We ran PBEsol on monoclinic GeTi2O6 (space group C2, No. 5) (remark: doubtful) and found that its harmonic mean of the directional hole effective masses is 2.714 m0.
We ran B3LYP on anatase TiO2 (space group I41/amd) (+1% biaxial strain in the (001) plane) and found that its theoretical lowest direct bandgap is 4.193 eV. When unstrained TiO2 (anatase, I41/amd) is measured, the smallest direct gap is 3.5 eV.
When orthorhombic Al4P2BiSb (space group Pmm2, No. 25) (+2.4% uniaxial deformation along [010]) is calculated with PBEsol, the volume is 25.3 Å^3/atom.
When an ultrathin sheet of In2Te3 (biaxial in-plane strain ε = -2%) is calculated with PBE+D2, the electron work function is 5.12 eV.
When rhombohedral LuAlO3 (space group R-3c, No. 167) is calculated with r²SCAN, the formation enthalpy is -3.56 eV per atom.
We ran PET-MAD-S 1.6 (machine-learned potential) on Ti4V3MoN4 (space group Pmm2) and found that its K_0 is 199 GPa.
When rhombohedral Cd2AsI (space group R-3m, No. 166) is calculated with PBEsol, the ρ is 6.814 g cm⁻³, the mean distance to the closest neighbouring atom is 2.864 Å, the unit cell dimension a is 4.142 Å, the cell length c is 21.00 Å and the average distance from the Cd site to its 3 nearest neighbors is 2.748 Å.
When orthorhombic PbSnSTe (space group Pmmn, No. 59) (-1.2% uniaxial deformation along [001]) is calculated with PET-OMat-S (machine-learned potential) (remark: without LO-TO splitting), the maximum zone-center phonon frequency (no LO-TO splitting) is 164 cm⁻¹.